Calculated properties

| formula | space group | case | functional | remark | result |
|---|---|---|---|---|---|
| ordered Ge0.25Si0.75O2 | P3 | -0.8% uniaxial strain along [0001] | rigid-ion Morse (force field) | - | energy relative to the unstrained structure 0.639 meV per atom; uniaxial normal stress (compression negative) -1.460 GPa |
| ordered CdSe0.5Te0.5 | P-4m2 | +3% biaxial strain in the (001) plane | optB88-vdW | - | energy relative to the unstrained structure 5.989 meV per atom; mean in-plane stress σ∥ (positive = tensile) 0.948 GPa |
| Hf2K2O5 | Pnna | -0.75% biaxial strain in the (001) plane | PET-MAD-S 1.6 (machine-learned potential) | - | energy relative to the unstrained structure 1.171 meV per atom; mean in-plane stress σ∥ (positive = tensile) -1.675 GPa |
| GeLi4O10SiTi2 | P-4m2 | +3.6% biaxial strain in the (001) plane, other dimensions held | PET-MAD-S 1.6 (machine-learned potential) | - | energy relative to the unstrained structure 23.30 meV per atom; mean in-plane stress σ∥ (positive = tensile) 9.338 GPa |
| I2LuNbP2 | Pm | +4.5% biaxial strain in the (100) plane | MACE-MPA-0+D3(BJ) (machine-learned potential) | - | energy relative to the unstrained structure 29.02 meV per atom; mean in-plane stress σ∥ (positive = tensile) 3.622 GPa |
| O6Pb2TiZr | Pmm2 | +1.5% shear strain between [001] and [100] | DFT-PBE | - | energy relative to the unstrained structure -0.069 meV per atom; tangential stress 0.059 GPa |
| B1 ClLi | - | +2% biaxial strain in the (001) plane, other dimensions held | PET-MAD-S 1.6 (machine-learned potential) | - | energy relative to the unstrained structure 3.268 meV per atom; mean in-plane stress σ∥ (positive = tensile) 1.484 GPa |
| zinc-blende CdTe | F-43m | -1% uniaxial strain along [001] | PET-OMAD-S (machine-learned potential) | - | energy relative to the unstrained structure 0.206 meV per atom; uniaxial normal stress (compression negative) -0.206 GPa |
| Cu2AlGaO4 | P-3m1 | -2% biaxial strain in the (0001) plane | TPSS | - | energy relative to the unstrained structure 9.640 meV per atom; mean in-plane stress σ∥ (positive = tensile) -6.792 GPa |
| Ge3N2P2 | Pm | +2% biaxial strain in the (001) plane | DFT-PBE | doubtful | energy relative to the unstrained structure 7.052 meV per atom |
| ScSb3Se2Te4 | - | sheet, +2.4% uniaxial strain in its plane, at right angles to a shortest lattice vector | DFT-PBE | - | energy relative to the unstrained structure 2.286 meV per atom; in-plane uniaxial stress (+ tensile, − compressive) 0.980 N/m |
| Li3Mn3O8Sb | C2/m | +1.2% biaxial strain in the (001) plane | MACE-MPA-0 (machine-learned potential) | - | energy relative to the unstrained structure 1.748 meV per atom; mean in-plane stress σ∥ (positive = tensile) 2.042 GPa |